Crystal & Symmetry & Case & Functional & Calculated band gap [eV] \\
\hline
AlB3P4 & P-43m & under uniaxial strain of +1.5% in the [111] direction & B3PW91 & 2.16 \\